- polar orthorhombic (Pca21) HfO2 with Al on 3.12% of the cation sites, Y on 3.12% of the cation sites and compensating vacancies on 1.56% of the O sites, stress-free, one quasi-random Hf30AlYO63 cell, single domain, axis 1 the long one and 3 along the polarization as counted from fluorite: DFT-LDA (remark: not checked against measurements) piezoelectric strain coefficient d33 -2.5 pm/V, piezoelectric strain coefficient d31 -2.0 pm/V, piezoelectric strain coefficient d32 -1.8 pm/V, piezoelectric strain coefficient d15 -1.6 pm/V, piezoelectric strain coefficient d24 8.7 pm/V, piezoelectric strain coefficient d33,f of a laterally clamped film, along c -3.77 pm/V
- polar orthorhombic (Pca21) Hf0.5Zr0.5O2 with Sc on 9.38% of the cation sites and V on 9.38% of the cation sites, stress-free, one quasi-random Hf13Zr13Sc3V3O64 cell, single domain, axis 1 the long one and 3 along the polarization as counted from fluorite: DFT-LDA (remark: not checked against measurements; uncertain, as one strain is very soft; functionals disagree widely) piezoelectric strain coefficient d33 -3.6 pm/V
- polar orthorhombic (Pca21) ZrO2 with Al on 12.5% of the cation sites and compensating vacancies on 3.12% of the O sites, with the dopants clustered on neighbouring sites, stress-free, Zr28Al4O62 cell, single domain, axis 1 the long one and 3 along the polarization as counted from fluorite: r2SCAN meta-GGA (remark: not checked against measurements; uncertain, as one strain is very soft) piezoelectric strain coefficient d33 -6.2 pm/V, piezoelectric strain coefficient d31 -5.9 pm/V, piezoelectric strain coefficient d32 -6.8 pm/V, piezoelectric strain coefficient d15 -2.9 pm/V, piezoelectric strain coefficient d24 8.1 pm/V